Simulation summary

According to r²SCAN+D3(BJ), the Sc5Ag4Zn(1 1 0) surface [P4/mmm, tetragonal] (4.8 Å thick) has a vacuum work function of 3.7 eV.